{"compound": "MnAlPb", "space_group": "I4mm", "method": "RPA@PBEsol", "remark": "doubtful: it includes the strain energy of another functional's geometry", "formation energy [eV/atom]": 0.21}
{"compound": "ordered Hf₁.₅Zr₀.₅InC", "space_group": "P3m1", "method": "HSE06", "remark": "doubtful: it includes the strain energy of another functional's geometry", "formation energy [eV/atom]": -0.84}
{"compound": "Zr2ZnGa", "space_group": "P4/mmm", "method": "HSE06", "remark": "doubtful: it includes the strain energy of another functional's geometry", "formation energy [eV/atom]": -0.41}
{"compound": "ordered TiPtGe₀.₇₅Si₀.₂₅", "space_group": "Pmm2", "method": "PET-OMat-S (machine-learned potential)", "formation energy [eV/atom]": -0.89}
{"compound": "Mg₆HgS₆Se", "space_group": "R3m", "method": "PBEsol", "formation energy [eV/atom]": -1.22}
{"compound": "Sc₂As", "space_group": "P4/nmm", "method": "r²SCAN", "formation energy [eV/atom]": -1.13}
{"compound": "Cs₂Ga₂As₂O", "space_group": "C2/m", "method": "LDA", "formation energy [eV/atom]": -0.94}
{"compound": "ScVN₂", "space_group": "R3̄m", "method": "HSE06", "formation energy [eV/atom]": -1.54}
{"compound": "Be₅NbO₆", "space_group": "C2/m", "method": "r²SCAN", "formation energy [eV/atom]": -2.00}
{"compound": "CdGe₄Te₅", "space_group": "I4/mmm", "method": "PBEsol", "formation energy [eV/atom]": -0.13}
{"compound": "Zr2S3Se", "space_group": "C2/m", "method": "vdW-DF-C09", "remark": "doubtful: it includes the strain energy of another functional's geometry", "formation energy [eV/atom]": -1.72}
{"compound": "Cu₆In₂N", "space_group": "Fm3̄m", "method": "PET-OMat-S (machine-learned potential)", "formation energy [eV/atom]": 0.19}
{"compound": "TiMoPtNi", "space_group": "Pmmm", "method": "LDA", "formation energy [eV/atom]": -0.45}
{"compound": "zinc blende beryllium sulfide", "method": "optB86b-vdW", "formation energy [eV/atom]": -1.24, "measured": "formation enthalpy = -234.3 kJ/mol (298 K)"}
{"compound": "FeNi₇", "space_group": "Fm3̄m", "method": "HSE06", "formation energy [eV/atom]": -0.12}
{"compound": "ordered Hf₀.₅Ti₀.₅Zn₂Al", "space_group": "P6̄m2", "method": "BLYP", "remark": "doubtful: it includes the strain energy of another functional's geometry", "formation energy [eV/atom]": -0.03}
{"compound": "In3Al3As2Sb4", "space_group": "P3m1", "method": "SevenNet-l3i5 (machine-learned potential)", "formation energy [eV/atom]": -0.18}
{"compound": "Nb₆RuSn", "space_group": "Pm3̄", "method": "LDA", "formation energy [eV/atom]": -0.19}
{"compound": "Ag₂LuGaSe₂Te₂", "space_group": "C2", "method": "r²SCAN", "formation energy [eV/atom]": -0.70}
{"compound": "V₂RuNiSn₂", "space_group": "I4̄2d", "method": "r²SCAN+rVV10", "formation energy [eV/atom]": -0.14}
{"compound": "Sr₃SSe₂", "space_group": "P3̄m1", "method": "r²SCAN", "formation energy [eV/atom]": -2.41}
{"compound": "Ac₂SeSBr₂", "space_group": "P4̄m2", "method": "r²SCAN", "formation energy [eV/atom]": -2.48}
{"compound": "Ta3Mo2", "space_group": "I4/mmm", "method": "r²SCAN+SOC", "remark": "doubtful: it includes the strain energy of another functional's geometry", "formation energy [eV/atom]": -0.17}
{"compound": "LiScAuIn", "space_group": "F-43m", "method": "r²SCAN", "formation energy [eV/atom]": -0.70}